First-principles data

LC-ωPBE-D3(BJ)/SMD//B3LYP-D4 with no outer waters and a literature proton hydration energy run on acid–base equilibrium [Au(C₅H₇O₂)(H₂O)₃]²⁺ ⇌ H⁺ + [Au(C₅H₇O₂)(OH)(H₂O)₂]⁺ in aqueous medium, ligand, in any protonation state: acetylacetonate (remark: the same calculation in ωB97M-V/SMD missed its lab check; the method's mean absolute error on like measurements is 4.1 log units; a structure keeps a stray imaginary mode) finished: pK_a at 25 °C = -7.4
DFT-r2SCAN run on rutile tin(IV) oxide (P4₂/mnm), N on the O site neighboring an interstitial H atom, charge 0, Cs symmetry, local vibrational mode: the 3rd highest of 4, a bend or wag of H across its bond to N finished: harmonic frequency = 961 cm⁻¹, localised-mode wavenumber in the harmonic approximation for ¹⁵N rather than ¹⁴N on the defect's N site = 958 cm⁻¹
DFT-r2SCAN run on zinc-blende GaP (F-43m), vacancy of P, net spin 1 μB at charge 0 and 0 μB at charge -1 (remark: one charge is never the lowest (negative U); one vibration describes it poorly; from an extrapolated curve; such barriers missed their lab check, and real ones can be far lower) finished: height of the crossing point above the initial-state minimum in the configuration coordinate diagram, electron capture at q = 0 = 0.08 eV, height of the crossing point above the initial-state minimum in the configuration coordinate diagram, hole capture at q = -1 = 0.29 eV
r2SCAN ΔSCF on r2SCAN+rVV10 geometries run on bare Mo(110), Si atom (bonded to 3 O and C) of intact adsorbed SiPh(OMe)3, coverage 0.65 per nm² (remark: its lab check passed, but had no case like this) finished: Si 2p3/2 binding energy (referenced to the Fermi level, calibrated to one measured line) = 102.51 eV
LAK on r2SCAN geometries run on a-In–Ga–Zn–O with cation ratio In:Ga:Zn = 2:1:3, Zn atom (bonded to 4 O; 2.55 Å from the defect) at interstitial H (charge -1; as a hydroxyl; nearest metals Zn at 2.5 Å, In at 2.5 Å, Zn at 2.5 Å, Zn at 2.6 Å and In at 2.7 Å) (remark: such values missed their lab check; a learned potential made the glass; it may ionize in a larger cell; metals trap two of the electrons, and in HSE06 such forms are almost never as stable as charge +1) finished: ⁶⁷Zn quadrupole coupling constant (C_Q) = 16.3 MHz
HSE06 on r2SCAN geometries run on amorphous indium gallium oxide with an atomic In:Ga ratio of 3:1, O atom (bonded to 2 In and 1 Ga; 4.00 Å from the defect) at interstitial H (charge +1; as a hydroxyl; nearest metals Ga at 2.2 Å, In at 2.6 Å, In at 2.6 Å, In at 2.7 Å and In at 2.7 Å) (remark: such values missed their lab check; a learned potential made the glass) finished: C_Q(¹⁷O) = 5.11 MHz
r2SCAN molecular dynamics run on Ru(0001), with a full layer of H in fcc hollows, recoil ejection of RuH from the surface, kick along the outward normal to the group RuH as a whole with ligands that it shared with its neighbours, which has 9 Ru-Ru, 2 Ru-H and 2 H-Ru bonds to the surface and whose Ru lies 1.04 Å below the highest atom, 1.01 nm² cell at 0 K, one trajectory after a recoil of 8.631 eV, the departing fragment being the kicked atoms with any ligands that hung on them, less any that have broken away finished: height gained by the departing fragment at t = 140.86 fs = 3.50 Å, height gained by the departing fragment at t = 187.72 fs = 4.00 Å
RPBE run on dangling bond on a silicon atom with two Si and one O nearest neighbors, in the vicinity of the HfSiO₄/Si(001) interface, 0.6 Å into the Si from interface 2, the lower (001) face of Si against HfSiO4, total charge 0, reaction: Si-H + H′2 → Si-H′ + HH′ (remark: one path at one site in one model; the same calculation in HSE06 missed its lab check) finished: activation energy of the forward reaction = 1.90 eV, energy of the transition state relative to the final state = 1.99 eV, energy of the final state relative to the initial state = -0.09 eV